DFT results

* Sc solute at the CSL-matched Mo(110)‖Ru(0001) interface, area per solute 1.05 nm², surface cell ratio 15:16, relative rotation 24.7°, residual Ru strain 3% / 0.9%: r²SCAN (remark: not checked against measurements; an idealized interface, with no sites tried inside the Ru) segregation energy at the most stable site, relative to a substitutional site in bulk Mo (negative = favorable segregation) -0.44 eV
* Sb at the Σ5 (310)/[001] symmetric tilt GB in body-centred cubic Mo, one impurity atom per 0.78 nm²: RPBE (remark: the same calculation in r2SCAN missed its lab check) segregation energy at the most stable site, relative to a substitutional site in bulk Mo (negative = favorable segregation) -0.83 eV
* Bi at the coincidence boundary between Mo (001) and TiN (001), one solute atom per 0.79 nm², with TiN strained -0.7% and -0.7% to fit a 8:9 surface-cell match at 45° rotation: r²SCAN (remark: not checked against measurements; an idealized interface, with no sites tried inside the TiN) segregation energy at the most stable site, relative to a substitutional site in bulk Mo (negative = favorable segregation) -2.11 eV